First-principles data

At the DFT-r2SCAN level, intermetallic Sc2RuAl in P4/mmm, #123 shows a magnitude of the Ru quadrupole coupling constant of 12.5 MHz, a highest nuclear quadrupole resonance frequency of ruthenium of 3.76 MHz, an electric field gradient Vzz at Al of 0.09 ×10²¹ V/m², an asymmetry parameter of the electric field gradient at Al of 0.00, a magnitude of the Al quadrupole coupling constant of 0.312 MHz and a highest nuclear quadrupole resonance frequency of aluminum of 0.094 MHz. At the DFT-r2SCAN level, the calcium osmium nitride Ca3OsN3 in P63/m, #176 shows a magnitude of the N quadrupole coupling constant of 0.397 MHz and a highest nuclear quadrupole resonance frequency of nitrogen of 0.360 MHz. At the r2SCAN+rVV10 level, the cesium rubidium potassium chloride Cs3RbK2Cl6 in C2/m, #12 shows a magnitude of the K quadrupole coupling constant of 0.778 MHz and a highest nuclear quadrupole resonance frequency of potassium of 0.390 MHz. At the DFT-r2SCAN level, Eu2CN2Cl2 in C2/m, #12 shows a magnitude of the Cl quadrupole coupling constant of 2.02 MHz and a highest nuclear quadrupole resonance frequency of chlorine of 1.01 MHz. At the DFT-r2SCAN level, the lanthanum palladium arsenide La2Pd8As in Amm2, #38 shows a magnitude of the As quadrupole coupling constant of 31.5 MHz and a highest nuclear quadrupole resonance frequency of arsenic of 15.9 MHz. At the DFT-r2SCAN level, intermetallic Cu2Zn3Al in Fddd, #70 shows a magnitude of the Al quadrupole coupling constant of 1.62 MHz and a highest nuclear quadrupole resonance frequency of aluminum of 0.461 MHz. At the DFT-r2SCAN level, Mg5InAl in P4/mmm shows a magnitude of the Al quadrupole coupling constant of 5.89 MHz and a highest nuclear quadrupole resonance frequency of aluminum of 1.77 MHz. At the DFT-r2SCAN level, the lanthanum palladium indium silicide La2Pd3InSi4 in P-4m2, #115 shows a magnitude of the In quadrupole coupling constant of 130 MHz and a highest nuclear quadrupole resonance frequency of indium of 21.7 MHz. At the DFT-r2SCAN level, the strontium calcium americium oxide Sr2CaAmO6 in P21/c, #14 shows a magnitude of the Ca quadrupole coupling constant of 0.801 MHz and a highest nuclear quadrupole resonance frequency of calcium of 0.159 MHz. According to DFT-r2SCAN, the calcium cobalt silicide Ca3Co4Si4 in I-43m, #217 has a magnitude of the Co quadrupole coupling constant of 10.6 MHz, a highest nuclear quadrupole resonance frequency of cobalt of 2.28 MHz, an electric field gradient Vzz at Si of -4.40 ×10²¹ V/m² and an asymmetry parameter of the electric field gradient at Si of 0.00. According to DFT-r2SCAN, intermetallic Zr6TiBi2 in P-62m, #189 has a magnitude of the Bi quadrupole coupling constant of 69.0 MHz and a highest nuclear quadrupole resonance frequency of bismuth of 11.5 MHz. According to r2SCAN+rVV10, ZrCuRbTe2S in Cmcm, #63 has a magnitude of the Cu quadrupole coupling constant of 16.0 MHz, a highest nuclear quadrupole resonance frequency of copper of 8.94 MHz, an electric field gradient Vzz at Zr of -2.62 ×10²¹ V/m², an asymmetry parameter of the electric field gradient at Zr of 0.14, a magnitude of the Zr quadrupole coupling constant of 11.2 MHz and a highest nuclear quadrupole resonance frequency of zirconium of 3.34 MHz. According to r2SCAN+U+rVV10, Na2CrBr4 in C2/m has a magnitude of the Cr quadrupole coupling constant of 21.3 MHz and a highest nuclear quadrupole resonance frequency of chromium of 10.7 MHz. According to r2SCAN+rVV10, Cs5SbS4Br2 in Amm2, #38 has a magnitude of the Br quadrupole coupling constant of 27.4 MHz and a highest nuclear quadrupole resonance frequency of bromine of 13.7 MHz. According to r2SCAN+U, MnBaP2O7 in P-1, #2 has a magnitude of the Mn quadrupole coupling constant of 52.5 MHz and a highest nuclear quadrupole resonance frequency of manganese of 15.1 MHz. At the r2SCAN+rVV10 level, LiNaGeBr4 in Imma, #74 shows a magnitude of the Li quadrupole coupling constant of 0.035 MHz, a highest nuclear quadrupole resonance frequency of lithium of 0.020 MHz, an electric field gradient Vzz at Ge of -2.66 ×10²¹ V/m², an asymmetry parameter of the electric field gradient at Ge of 0.17, a magnitude of the Ge quadrupole coupling constant of 12.6 MHz and a highest nuclear quadrupole resonance frequency of germanium of 2.10 MHz. According to r2SCAN+rVV10, RbReCl6 in R-3 has a magnitude of the Re quadrupole coupling constant of 522 MHz, a highest nuclear quadrupole resonance frequency of rhenium of 157 MHz, an electric field gradient Vzz at Cl of 13.9 ×10²¹ V/m², an asymmetry parameter of the electric field gradient at Cl of 0.17, a magnitude of the Cl quadrupole coupling constant of 27.5 MHz and a highest nuclear quadrupole resonance frequency of chlorine of 13.8 MHz. According to DFT-r2SCAN, PtCaGeSi in Cmcm, #63 has a magnitude of the Ge quadrupole coupling constant of 25.9 MHz, a highest nuclear quadrupole resonance frequency of germanium of 4.29 MHz, an electric field gradient Vzz at Si of -2.59 ×10²¹ V/m² and an asymmetry parameter of the electric field gradient at Si of 0.30. According to DFT-r2SCAN, the samarium palladium antimonide SmPdSb in P63/mmc, #194 has a magnitude of the Sb quadrupole coupling constant of 97.5 MHz and a highest nuclear quadrupole resonance frequency of antimony of 29.3 MHz. At the DFT-r2SCAN level, the potassium zirconium sulfide KZrS2 in R-3m, #166 shows a magnitude of the Zr quadrupole coupling constant of 7.82 MHz, a highest nuclear quadrupole resonance frequency of zirconium of 2.35 MHz, an electric field gradient Vzz at S of -0.42 ×10²¹ V/m², an asymmetry parameter of the electric field gradient at S of 0.00, a magnitude of the S quadrupole coupling constant of 0.703 MHz and a highest nuclear quadrupole resonance frequency of sulfur of 0.351 MHz. According to r2SCAN+U, Rb2Mn(SeO4)2·6H2O in P21/c has a magnitude of the Mn quadrupole coupling constant of 23.0 MHz, a highest nuclear quadrupole resonance frequency of manganese of 6.71 MHz, an electric field gradient Vzz at Se of -1.56 ×10²¹ V/m² and an asymmetry parameter of the electric field gradient at Se of 0.65. According to r2SCAN+U, Bi2Cu(SeO3)4 in P21/c has a magnitude of the Cu quadrupole coupling constant of 49.0 MHz and a highest nuclear quadrupole resonance frequency of copper of 24.6 MHz. At the r2SCAN+rVV10 level, intermetallic K2LiLuBi2 in Ibam, #72 shows a magnitude of the Li quadrupole coupling constant of 0.050 MHz, a highest nuclear quadrupole resonance frequency of lithium of 0.029 MHz, an electric field gradient Vzz at Lu of -8.91 ×10²¹ V/m², an asymmetry parameter of the electric field gradient at Lu of 1, a magnitude of the Lu quadrupole coupling constant of 752 MHz and a highest nuclear quadrupole resonance frequency of lutetium of 144 MHz. At the DFT-r2SCAN level, Zn2Ir2RuMgY3 in Amm2, #38 shows a magnitude of the Ru quadrupole coupling constant of 47.2 MHz, a highest nuclear quadrupole resonance frequency of ruthenium of 13.0 MHz, an electric field gradient Vzz at Zn of -2.40 ×10²¹ V/m², an asymmetry parameter of the electric field gradient at Zn of 0.46, a magnitude of the Zn quadrupole coupling constant of 7.08 MHz and a highest nuclear quadrupole resonance frequency of zinc of 2.04 MHz.